crystal & system & functional & remark & result \\
\hline
H interstitial in an amorphous In-Ga mixed oxide (In:Ga = 1:5 by moles of metal) & S1 (180-atom structural model) & HSE06 + transition-state theory with r2SCAN prefactors & a learned potential made the glass; the activation energy is too high, to judge by measurements & log10 D (cm²/s) at 100 °C, EF at the CBM, with trapping in charge state -1 -20.0 \\
H interstitial defect in amorphous Ga₂O₃ & S5 (180-atom structural model) & HSE06 + transition-state theory with r2SCAN prefactors & a learned potential made the glass; the activation energy is too high, to judge by measurements & defect diffusivity at 100 °C in charge state +1, as log10(D in cm²/s) -19.1; defect diffusivity at 200 °C in charge state +1, as log10(D in cm²/s) -15.3; defect diffusivity at 300 °C in charge state +1, as log10(D in cm²/s) -12.9; defect diffusivity at 400 °C in charge state +1, as log10(D in cm²/s) -11.2 \\
interstitial H in amorphous In-Sn-Zn oxide (In:Sn:Zn = 4:1:1) & mean over samples & r2SCAN + transition-state theory & a learned potential made the glass; the activation energy is too high, to judge by measurements on In-Ga-Zn oxides & log10 D (cm²/s) at 100 °C, EF at the CBM, with trapping in charge state -1 -16.9; log10 D (cm²/s) at 200 °C, EF at the CBM, with trapping in charge state -1 -13.6; log10 D (cm²/s) at 300 °C, EF at the CBM, with trapping in charge state -1 -11.5; log10 D (cm²/s) at 400 °C, EF at the CBM, with trapping in charge state -1 -10.0 \\
H interstitial in an amorphous Ga-Zn mixed oxide (Ga:Zn = 1:5 by moles of metal) & S7 (150-atom structural model) & HSE06 (relaxed in HSE06) + transition-state theory with r2SCAN prefactors & a learned potential made the glass; the activation energy is too high, to judge by measurements & log10 D (cm²/s) at 200 °C, EF at the CBM, with trapping in charge state -1 -15.1 \\
interstitial H in amorphous InGaZnO4 of low density (4.75 g/cm³) & 168-atom sample no. 7 & DD-PBE0 + transition-state theory with r2SCAN prefactors & a learned potential made the glass; the activation energy is too high, to judge by measurements & defect diffusivity at 100 °C in charge state +1, as log10(D in cm²/s) -19.9; defect diffusivity at 200 °C in charge state +1, as log10(D in cm²/s) -16.1; defect diffusivity at 300 °C in charge state +1, as log10(D in cm²/s) -13.7; defect diffusivity at 400 °C in charge state +1, as log10(D in cm²/s) -11.9 \\
interstitial H in amorphous In-Ga-Mg-O with an In:Ga:Mg atomic ratio of 1:1:1 & S5 (154-atom structural model) & HSE06 + transition-state theory with r2SCAN prefactors & a learned potential made the glass; the activation energy is too high, to judge by measurements on In-Ga-Zn oxides & defect diffusivity at 100 °C in charge state +1, as log10(D in cm²/s) -26.1; defect diffusivity at 200 °C in charge state +1, as log10(D in cm²/s) -20.5; defect diffusivity at 300 °C in charge state +1, as log10(D in cm²/s) -16.9; defect diffusivity at 400 °C in charge state +1, as log10(D in cm²/s) -14.3 \\
interstitial H in amorphous In-Al-Zn-O with an In:Al:Zn atomic ratio of 3:1:2 & sample mean & r2SCAN + transition-state theory & a learned potential made the glass; the activation energy is too high, to judge by measurements on In-Ga-Zn oxides & log10 D (cm²/s) at 100 °C, EF at the CBM, with trapping in charge state -1 -18.5; log10 D (cm²/s) at 200 °C, EF at the CBM, with trapping in charge state -1 -15.0; log10 D (cm²/s) at 300 °C, EF at the CBM, with trapping in charge state -1 -12.6; log10 D (cm²/s) at 400 °C, EF at the CBM, with trapping in charge state -1 -11.0 \\
interstitial H in amorphous Sn-Zn oxide (Sn:Zn = 1:1) & 155-atom sample no. 5 & r2SCAN + transition-state theory & a learned potential made the glass; the activation energy is too high, to judge by measurements on In-Ga-Zn oxides & defect diffusivity at 100 °C in charge state +1, as log10(D in cm²/s) -17.4; defect diffusivity at 200 °C in charge state +1, as log10(D in cm²/s) -14.1; defect diffusivity at 300 °C in charge state +1, as log10(D in cm²/s) -11.9; defect diffusivity at 400 °C in charge state +1, as log10(D in cm²/s) -10.4 \\
H interstitial in an amorphous In-Ge mixed oxide (In:Ge = 5:1 by moles of metal) & S2 (155-atom structural model) & DD-PBE0 + transition-state theory with r2SCAN prefactors & a learned potential made the glass; the activation energy is too high, to judge by measurements on In-Ga-Zn oxides; corrected for the glass's own relaxation & defect diffusivity at 100 °C in charge state +1, as log10(D in cm²/s) -19.7; defect diffusivity at 200 °C in charge state +1, as log10(D in cm²/s) -16.0; defect diffusivity at 300 °C in charge state +1, as log10(D in cm²/s) -13.6; defect diffusivity at 400 °C in charge state +1, as log10(D in cm²/s) -11.9 \\
H interstitial in an amorphous In-Sn mixed oxide (In:Sn = 9:1 by moles of metal) & S6 (153-atom structural model) & HSE06 + transition-state theory with r2SCAN prefactors & a learned potential made the glass; the activation energy is too high, to judge by measurements on In-Ga-Zn oxides & defect diffusivity at 100 °C in charge state +1, as log10(D in cm²/s) -20.1; defect diffusivity at 200 °C in charge state +1, as log10(D in cm²/s) -16.1; defect diffusivity at 300 °C in charge state +1, as log10(D in cm²/s) -13.4; defect diffusivity at 400 °C in charge state +1, as log10(D in cm²/s) -11.6 \\
interstitial H in amorphous In-Ga-Zn-O with an In:Ga:Zn atomic ratio of 2:2:1 & sample mean & r2SCAN + transition-state theory & a learned potential made the glass; the activation energy is too high, to judge by measurements & defect diffusivity at 100 °C in charge state +1, as log10(D in cm²/s) -17.0; defect diffusivity at 200 °C in charge state +1, as log10(D in cm²/s) -13.8; defect diffusivity at 300 °C in charge state +1, as log10(D in cm²/s) -11.7; defect diffusivity at 400 °C in charge state +1, as log10(D in cm²/s) -10.2 \\
interstitial H in amorphous In-Si-Zn-O with an In:Si:Zn atomic ratio of 3:1:2 & sample mean & DD-PBE0 + transition-state theory with r2SCAN prefactors & a learned potential made the glass; the activation energy is too high, to judge by measurements on In-Ga-Zn oxides & defect diffusivity at 100 °C in charge state +1, as log10(D in cm²/s) -17.6; defect diffusivity at 200 °C in charge state +1, as log10(D in cm²/s) -14.2; defect diffusivity at 300 °C in charge state +1, as log10(D in cm²/s) -12.0; defect diffusivity at 400 °C in charge state +1, as log10(D in cm²/s) -10.5 \\
interstitial H in amorphous In-Ga-Zn-O with an In:Ga:Zn atomic ratio of 10:1:1 & S6 (177-atom structural model) & HSE06 + transition-state theory with r2SCAN prefactors & a learned potential made the glass; the activation energy is too high, to judge by measurements & defect diffusivity at 100 °C in charge state +1, as log10(D in cm²/s) -16.8; defect diffusivity at 200 °C in charge state +1, as log10(D in cm²/s) -13.5; defect diffusivity at 300 °C in charge state +1, as log10(D in cm²/s) -11.5; defect diffusivity at 400 °C in charge state +1, as log10(D in cm²/s) -10.0 \\
oxygen vacancy in amorphous indium–gallium–zinc oxide (In:Ga:Zn atomic ratio 1:3:2) & S1 (168-atom structural model) & HSE06 (relaxed in HSE06) + transition-state theory with r2SCAN prefactors & a learned potential made the glass; not checked against measurements; corrected for the glass's own relaxation & defect diffusivity at 100 °C in charge state +2, as log10(D in cm²/s) -23.0; defect diffusivity at 200 °C in charge state +2, as log10(D in cm²/s) -18.4; defect diffusivity at 300 °C in charge state +2, as log10(D in cm²/s) -15.5; defect diffusivity at 400 °C in charge state +2, as log10(D in cm²/s) -13.4 \\
interstitial H in amorphous In-Ga-Zn-O with an In:Ga:Zn atomic ratio of 5:1:6 & sample mean & HSE06 (relaxed in HSE06) + transition-state theory with r2SCAN prefactors & a learned potential made the glass; the activation energy is too high, to judge by measurements & defect diffusivity at 100 °C in charge state +1, as log10(D in cm²/s) -15.5 \\
H_i in a-InGaSnZnO (In:Ga:Sn:Zn = 2:1:1:2) & sample mean & HISS + transition-state theory with r2SCAN prefactors & a learned potential made the glass; the activation energy is too high, to judge by measurements on In-Ga-Zn oxides & defect diffusivity at 100 °C in charge state +1, as log10(D in cm²/s) -20.1; defect diffusivity at 200 °C in charge state +1, as log10(D in cm²/s) -16.1; defect diffusivity at 300 °C in charge state +1, as log10(D in cm²/s) -13.5; defect diffusivity at 400 °C in charge state +1, as log10(D in cm²/s) -11.6 \\
interstitial H in amorphous In-Ga-Zn-O with an In:Ga:Zn atomic ratio of 3:1:2 & S7 (168-atom structural model) & HSE06 + transition-state theory with r2SCAN prefactors & a learned potential made the glass; the activation energy is too high, to judge by measurements & defect diffusivity at 100 °C in charge state +1, as log10(D in cm²/s) -18.3; defect diffusivity at 200 °C in charge state +1, as log10(D in cm²/s) -14.6; defect diffusivity at 300 °C in charge state +1, as log10(D in cm²/s) -12.2; defect diffusivity at 400 °C in charge state +1, as log10(D in cm²/s) -10.4 \\
interstitial H in amorphous In-Ga-Sn-O with an In:Ga:Sn atomic ratio of 4:1:1 & S4 (155-atom structural model) & HISS + transition-state theory with r2SCAN prefactors & a learned potential made the glass; the activation energy is too high, to judge by measurements on In-Ga-Zn oxides & defect diffusivity at 100 °C in charge state +1, as log10(D in cm²/s) -23.6; defect diffusivity at 200 °C in charge state +1, as log10(D in cm²/s) -18.9; defect diffusivity at 300 °C in charge state +1, as log10(D in cm²/s) -15.7; defect diffusivity at 400 °C in charge state +1, as log10(D in cm²/s) -13.5 \\
interstitial H in amorphous In-Ti oxide (In:Ti = 5:1) & mean over samples & DD-PBE0 + transition-state theory with r2SCAN prefactors & a learned potential made the glass; the activation energy is too high, to judge by measurements on In-Ga-Zn oxides & log10 D (cm²/s) at 100 °C, EF at the CBM, with trapping in charge state -1 -18.4; log10 D (cm²/s) at 200 °C, EF at the CBM, with trapping in charge state -1 -14.8; log10 D (cm²/s) at 300 °C, EF at the CBM, with trapping in charge state -1 -12.4; log10 D (cm²/s) at 400 °C, EF at the CBM, with trapping in charge state -1 -10.7 \\
H interstitial in an amorphous In-Ga mixed oxide (In:Ga = 2:1 by moles of metal) & sample mean & HSE06 + transition-state theory with r2SCAN prefactors & a learned potential made the glass; the activation energy is too high, to judge by measurements & defect diffusivity at 100 °C in charge state +1, as log10(D in cm²/s) -18.5 \\
interstitial H in amorphous Ga-Zn oxide (Ga:Zn = 1:2) & 156-atom sample no. 5 & HSE06 + transition-state theory with r2SCAN prefactors & a learned potential made the glass; the activation energy is too high, to judge by measurements & log10 D (cm²/s) at 100 °C, EF at the CBM, with trapping in charge state -1 -19.7; log10 D (cm²/s) at 200 °C, EF at the CBM, with trapping in charge state -1 -15.9; log10 D (cm²/s) at 300 °C, EF at the CBM, with trapping in charge state -1 -13.5 \\
H interstitial in an amorphous Sn-Zn mixed oxide (Sn:Zn = 1:2 by moles of metal) & S2 (154-atom structural model) & DD-PBE0 + transition-state theory with r2SCAN prefactors & a learned potential made the glass; the activation energy is too high, to judge by measurements on In-Ga-Zn oxides & log10 D (cm²/s) at 100 °C, EF at the CBM, with trapping in charge state -1 -17.3; log10 D (cm²/s) at 200 °C, EF at the CBM, with trapping in charge state -1 -13.6; log10 D (cm²/s) at 300 °C, EF at the CBM, with trapping in charge state -1 -11.1; log10 D (cm²/s) at 400 °C, EF at the CBM, with trapping in charge state -1 -9.5 \\